Compound  Symmetry  Functional  Result
In8 La2 Mg1  P4/mmm, No. 123  r2SCAN, with independent particles  film's extinction coefficient k at 193 nm 1.96; film's refractive index n at 193 nm 0.58; thickness for an optical density of 3 at 193 nm 60 nm
In1 Ir1  Pm3̄m, No. 221  r2SCAN, with independent particles  film's extinction coefficient k at 193 nm 2.21; film's refractive index n at 193 nm 2.46; thickness for an optical density of 3 at 193 nm 46 nm
O6 Sc3 V1  R3̄, No. 148  r2SCAN+U with the gap of HSE06, with independent particles  film's extinction coefficient k at 193 nm 0.16; film's refractive index n at 193 nm 2.53
B4 Mo3 Ti3  Amm2, No. 38  r2SCAN, with independent particles  film's extinction coefficient k at 193 nm 2.39; film's refractive index n at 193 nm 1.82; thickness for an optical density of 3 at 193 nm 44 nm
Al1 Fe4 Ni15  P4/mmm, No. 123  r2SCAN, with independent particles  film's extinction coefficient k at 193 nm 1.73; film's refractive index n at 193 nm 1.52; thickness for an optical density of 3 at 193 nm 63 nm
antiperovskite Mn₃InN  -  r2SCAN, with independent particles  film's extinction coefficient k at 193 nm 1.98; film's refractive index n at 193 nm 1.49; thickness for an optical density of 3 at 193 nm 55 nm
Y3NiGe2  Pnma  r2SCAN+rVV10, with independent particles  film's extinction coefficient k at 193 nm 2.15; film's refractive index n at 193 nm 1.64
As3 La2 S1 Y2  Cmmm, No. 65  r2SCAN, with independent particles  film's extinction coefficient k at 193 nm 2.07; film's refractive index n at 193 nm 2.08
B1 Ni4 Y1  P6/mmm, No. 191  r2SCAN, with independent particles  film's extinction coefficient k at 193 nm 1.76; film's refractive index n at 193 nm 1.37
S3 Sb8  R3̄m, No. 166  r2SCAN+D4, with independent particles  film's extinction coefficient k at 193 nm 1.73; film's refractive index n at 193 nm 0.81
Pd2 Sb1 Te1  P6̄m2, No. 187  r2SCAN+rVV10, with independent particles  film's extinction coefficient k at 193 nm 1.86; film's refractive index n at 193 nm 1.30; thickness for an optical density of 3 at 193 nm 59 nm
VRh  Cmmm  r2SCAN, with independent particles  film's extinction coefficient k at 193 nm 2.62; film's refractive index n at 193 nm 0.89; thickness for an optical density of 3 at 193 nm 43 nm
TiO (titanium(II) oxide)  P6̄2m, No. 189  r2SCAN, with independent particles  film's extinction coefficient k at 193 nm 0.38; film's refractive index n at 193 nm 2.10
Bi1 C1 Hf3  Cmcm, No. 63  r2SCAN+rVV10, with independent particles  film's extinction coefficient k at 193 nm 2.17; film's refractive index n at 193 nm 1.98
Bi4 Cu1 La2  P4̄m2, No. 115  r2SCAN, with independent particles  film's extinction coefficient k at 193 nm 1.77; film's refractive index n at 193 nm 1.31; thickness for an optical density of 3 at 193 nm 62 nm
Ag1 F6 Re1  R3̄, No. 148  r2SCAN with the gap of HSE06, with independent particles  film's extinction coefficient k at 193 nm 0.17; film's refractive index n at 193 nm 2.00
A15 Zr₃Sn  -  r2SCAN, with independent particles  film's extinction coefficient k at 193 nm 2.19; film's refractive index n at 193 nm 1.81
C49 titanium disilicide  -  r2SCAN, with independent particles  film's extinction coefficient k at 193 nm 3.18; film's refractive index n at 193 nm 1.87; thickness for an optical density of 3 at 193 nm 33 nm
luzonite-type In₀.₇₅Ga₀.₂₅As  P4̄3m, No. 215  r2SCAN with the gap of HSE06, with independent particles  film's extinction coefficient k at 193 nm 2.62; film's refractive index n at 193 nm 1.55
GdMnO3  Pnma  r2SCAN+U with the gap of HSE06, with independent particles  film's extinction coefficient k at 193 nm 0.80; film's refractive index n at 193 nm 2.55
Fe4 Zn1  Fmmm, No. 69  r2SCAN, with independent particles  film's extinction coefficient k at 193 nm 1.51; film's refractive index n at 193 nm 1.34; thickness for an optical density of 3 at 193 nm 73 nm
Hg1 Zr2  I4/mmm, No. 139  r2SCAN, with independent particles  film's extinction coefficient k at 193 nm 1.88; film's refractive index n at 193 nm 1.27; thickness for an optical density of 3 at 193 nm 59 nm
Au3 Cd2 K1  Cmcm, No. 63  r2SCAN, with independent particles  film's extinction coefficient k at 193 nm 1.07; film's refractive index n at 193 nm 0.88
Au2HgGa2  P63/mmc  r2SCAN, with independent particles  film's extinction coefficient k at 193 nm 1.47; film's refractive index n at 193 nm 0.91; thickness for an optical density of 3 at 193 nm 77 nm
SrRh2Sn2  P4/nmm  r2SCAN+rVV10, with independent particles  film's extinction coefficient k at 193 nm 1.47; film's refractive index n at 193 nm 1.67
Ge1 Ir1 O4  Cmmm, No. 65  r2SCAN, with independent particles  film's extinction coefficient k at 193 nm 1.18; film's refractive index n at 193 nm 2.53; thickness for an optical density of 3 at 193 nm 88 nm
CuMg7O8  P4/mmm  r2SCAN+U with the gap of HSE06, with independent particles  film's extinction coefficient k at 193 nm 0.06; film's refractive index n at 193 nm 1.84
As3 La4 S1  Cmmm, No. 65  r2SCAN, with independent particles  film's extinction coefficient k at 193 nm 2.13; film's refractive index n at 193 nm 2.09
As3 Bi1 Ga4  P4̄3m, No. 215  r2SCAN+rVV10, with independent particles  film's extinction coefficient k at 193 nm 2.51; film's refractive index n at 193 nm 1.18; thickness for an optical density of 3 at 193 nm 44 nm
Al7 Cu4  I4/mmm, No. 139  r2SCAN, with independent particles  film's extinction coefficient k at 193 nm 2.09; film's refractive index n at 193 nm 0.64
Gd1 Ni1 Si3  Cmmm, No. 65  r2SCAN+rVV10, with independent particles  film's extinction coefficient k at 193 nm 2.54; film's refractive index n at 193 nm 1.68
Ni1 O18 V11  P1, No. 1  r2SCAN+U, with independent particles  film's extinction coefficient k at 193 nm 1.10; film's refractive index n at 193 nm 2.62